Computed values

| compound | space group | system | functional | cubic anharmonic force as a percentage of the harmonic force at classical thermal displacements | 4ph percentage of the scattering rate of heat-carrying modes | percentage contribution of tunneling to thermal conductivity |
|---|---|---|---|---|---|---|
| AgAuGa2Te4 | I-4 | evaluated at temperature T = 300 K | r2SCAN+rVV10 | 23 | 33 | 18 |
| β-aluminum titanate | Cmcm | evaluated at temperature T = 600 K | r²SCAN | 17 | 14 | 20 |
| CdV2(P2O7)2 | P-1 | at 300 K | r2SCAN+U | 13 | 16 | 23 |
| Eu5Ru2O12 | C2/m | evaluated at temperature T = 300 K | r²SCAN | 16 | 3 | 4 |
| BaCuCrSe3 | P2_1/m | evaluated at temperature T = 600 K | r²SCAN | 28 | 12 | 15 |
| Fe3OF5 | C2/m | evaluated at temperature T = 600 K | r2SCAN+U | 29 | 15 | 25 |
| BaCu4TiO(PO4)4 | P42_12 | evaluated at temperature T = 600 K | r²SCAN | 20 | 18 | 44 |
| CuBeGaSe3 | Cm | at 300 K | r²SCAN | 19 | 11 | 1 |
| YScSe3 | Pnma | evaluated at temperature T = 600 K | r²SCAN | 26 | 23 | 37 |
| RhRuF6 | R-3 | evaluated at temperature T = 300 K | r²SCAN | 17 | 9 | 2 |
| MgZnMnO4 | Imma | evaluated at temperature T = 300 K | r2SCAN+U | 15 | 5 | 2 |
| ZnPdPt2O6 | Cmmm | at 300 K | r²SCAN | 12 | 12 | 1 |